DFT results

At the ωB97M-V/SMD//B3LYP-D4 level, the oxidation of the Si-Si bond in the silicon cluster model SiH(SiH3)2-SiH3 by H2SO5 in aqueous solution (3 further explicit waters, etchant at 1 mol/L, its parts already together, one-step oxidation) (remark: this method missed its lab check; probably too high, as this functional overestimates saddles with a long O-O bond) shows an overall free-energy barrier ΔG‡ (25 °C, largest climb from the reactants or any earlier minimum) of 136.0 kJ mol⁻¹ and a log10 k (Eyring, per bond, k in s⁻¹, 25 °C, 1 M preassociated etchant) of -11.0.

According to DLPNO-CCSD(T)/CBS//B3LYP-D4 plus ωB97M-V/SMD solvation, the aqueous-phase reaction of Si(OH)F2-OH with HF and H3O⁺ that breaks the Si–O bond (3 further explicit waters, etchant at 1 mol/L, its parts already together, an alternative to the lowest path found, associative path) (remark: this method missed its lab check) has an overall free-energy barrier ΔG‡ (25 °C, largest climb from the reactants or any earlier minimum) of 52.6 kJ mol⁻¹.